formula	space group	case	method	remark	net magnetic moment μ [μB per atom]
Rh3Mn2Sb(10-10) surface	P-3m1	15.0 Å thick film	hybrid DFT (HSE06)	-	1.59
Gd2OS2	P2_1/c	-	HISS	-	2.80
Zr2TiGa2	P4/mbm	(101) surface, 5.0 Å film	hybrid DFT (HSE06)	-	0.21
Al4Cr	-	thin film exposing the (101) face, thickness ≈ 12 Å, indexed as {215} in the underlying tetragonal cell	DFT (PBEsol)	doubtful	0.22